DFT results

Calculations on Pnma GdGaO3(001) on I4/mcm BaTe2(101) with r2SCAN+rVV10 yield a work of separation W_sep of 1.00 J m⁻², a d_min (film–substrate) of 2.43 Å and an interface dipole of -0.390 eV. With r²SCAN, we obtain for YSc3O6 in P21/m a ΔHf of -3.82 eV atom⁻¹. With r2SCAN+rVV10, we obtain for perovskite YScO₃(001)/orthorhombic CaZrO₃(001) a work of separation W_sep of 3.26 J m⁻², a d_min (film–substrate) of 2.08 Å and an interface dipole of 0.126 eV. Calculations on trigonal Ta₂C(0001)/cubic LaPt₂(111), coincidence cell 2 with r2SCAN+rVV10 yield a work of separation W_sep of 3.70 J m⁻², a d_min (film–substrate) of 2.72 Å and a ΔΦ (Ta₂C relative to LaPt₂) of 1.14 eV. Calculations on cubic SrTiO₃(100) with a cubic GeTe(100) overlayer with r2SCAN+rVV10 with HSE06 band edges yield a valence band offset Ev(GeTe) − Ev(SrTiO₃) of 2.30 eV and a conduction band offset Ec(GeTe) − Ec(SrTiO₃) of -0.756 eV. Calculations on In0.1875Al0.1875Ga0.625P/Ge on Ge(110) with HSE06 + SOC yield a valence band offset Ev(In₀.₁₈₇₅Al₀.₁₈₇₅Ga₀.₆₂₅P) − Ev(Ge) of -1.05 eV, a calculated band gap Eg of In₀.₁₈₇₅Al₀.₁₈₇₅Ga₀.₆₂₅P of 2.07 eV and a calculated band gap Eg of Ge of 0.716 eV. With r2SCAN+rVV10, we obtain for P-6m2 WN(10-12) on Fddd Sc2Te3(001), fit 2 (remark: this method failed a lab check: work of separation) a work of separation W_sep of 1.52 J m⁻². With r²SCAN, we obtain for a HfW/a-HfO₂ stack (remark: a learned potential made the glass; this method failed a lab check: effective work function on HfO₂) an effective workfunction Φ_eff of 3.49 eV.